Simulation summary

Cu3 Fr1 S2 (P-3m1), neutral O in an interstitial position (O_i), 36 atoms/cell by DFT-r2SCAN (remark: doubtful: the moment doesn't fit the electron count, so bands are partly filled on this k-mesh) -> total spin moment m_s of the cell 1.895 Bohr magnetons, maximum atom-resolved spin moment 0.445 Bohr magnetons
Au1 Ba1 Sn1, (11-20) surface slab, roughly 12 Å in thickness, outermost Sn sites occupied by Si by DFT-HSE06 -> N(E) within ~0.2 eV of E_F 0.511 states/eV per atom